Calculations on Co2BiO6 in P-31m with PBEsol+DMFT yield a maximum PM-phase persistent d-shell moment of 0.491 μB, a maximum short-time (τ = 0) d-shell moment of 1.457 μB and a m*/m_band of 1.667.
With PBEsol+DMFT, we obtain for a Pd-on-Ti substitution (Pd_Ti) in TiS2 in I41/amd (substituted fraction x = 1/8) a maximum PM-phase persistent d-shell moment of 0.051 μB and a maximum short-time (τ = 0) d-shell moment of 1.401 μB.
Calculations on a P-on-O substitution (P_O) (site 1 of 2) in CaNi4O8 in R-3m (substituted fraction x = 1/16) with PBEsol+DMFT yield a maximum PM-phase persistent d-shell moment of 1.776 μB and a maximum short-time (τ = 0) d-shell moment of 1.843 μB.
Calculations on WRh8 in I4/mmm with PBEsol+DMFT yield a maximum PM-phase persistent d-shell moment of 0.101 μB, a maximum short-time (τ = 0) d-shell moment of 1.300 μB and a m*/m_band of 1.189.
With PBEsol+DMFT, we obtain for GdNi7O12 in Im-3 a maximum PM-phase persistent d-shell moment of 1.097 μB and a maximum short-time (τ = 0) d-shell moment of 1.421 μB.
Calculations on CrTe3Se8 in P-3m1 with PBEsol+DMFT yield a maximum PM-phase persistent d-shell moment of 2.849 μB and a maximum short-time (τ = 0) d-shell moment of 3.183 μB.
Calculations on Ca2MnSbO6 in P21/m with PBEsol+DMFT (remark: not the ground state) yield a maximum PM-phase persistent d-shell moment of 3.903 μB and a maximum short-time (τ = 0) d-shell moment of 3.983 μB.
Calculations on FeIn2O4 in I41/amd with PBEsol+DMFT yield a maximum PM-phase persistent d-shell moment of 3.846 μB and a maximum short-time (τ = 0) d-shell moment of 3.867 μB.
With PBEsol+DMFT, we obtain for a neutral vacant N site (Va_N) (site 2 of 2) in Hf5TiC2N4 in P-3m1 (36 atoms per supercell) a maximum PM-phase persistent d-shell moment of 0.055 μB and a maximum short-time (τ = 0) d-shell moment of 1.451 μB.
Calculations on the (110) NiB surface in I41/amd (film 5.2 angstroms in thickness) with PBEsol+DMFT yield a maximum PM-phase persistent d-shell moment of 0.053 μB, a maximum short-time (τ = 0) d-shell moment of 1.073 μB and a m*/m_band of 1.205.
Calculations on a Nb-on-Ga substitution (Nb_Ga) in delafossite CuGaO2 (25% Nb substitution) with PBEsol+DMFT yield a maximum PM-phase persistent d-shell moment of 1.703 μB and a maximum short-time (τ = 0) d-shell moment of 2.044 μB.
With PBEsol+DMFT, we obtain for the (100) surface of Ni7Al in I4/mmm (3.5 Å film) a maximum PM-phase persistent d-shell moment of 0.565 μB, a maximum short-time (τ = 0) d-shell moment of 1.032 μB and a m*/m_band of 3.193.